Calculated properties

Compound  Symmetry  Case  Theory  Result
G-phase Ti6Ni7Al16  -  Si replacing Al (Si_Al) (12-fold site), substituted fraction x = 1/16  HSE06  substitution energy E_sub -0.37 eV
MgSc2TaN4  P2/m  -  PBEsol  density of states N(E) averaged over approximately E_F ± 0.4 eV 0.153 states/eV per atom
ZrTi2Ru3  P4/mmm  -  PET-MAD-S 1.6 (machine-learned potential)  VRH shear modulus G 75.91 GPa; polycrystalline Young's modulus (Hill) 193.9 GPa; C11 316.2 GPa; C12 53.61 GPa; C13 67.72 GPa; C33 296.6 GPa
Y3Sc2InN6  P2/m, no. 10  neutral antisite Sc on the Y sublattice (Sc_Y) (site 2 of 2), simulation box of 24 atoms  HSE06  mean outward relaxation of the nearest neighbours around the defect -0.064 Å; maximum atomic displacement in the host lattice 0.071 Å